Calculated properties

At the r2SCAN level, Mg4Pd3Pt (space group R-3m) shows a volume-normalized absorption cross section of a small nanosphere in water (400–700 nm) of 28 μm²/μm³ and a volume-normalized absorption cross section of a small nanosphere in water (700–1350 nm) of 3.5 μm²/μm³.
At the r2SCAN level, Au4LaGe (space group Cmcm) shows a volume-normalized absorption cross section of a small nanosphere in water (400–700 nm) of 21 μm²/μm³ and a volume-normalized absorption cross section of a small nanosphere in water (700–1350 nm) of 5.4 μm²/μm³.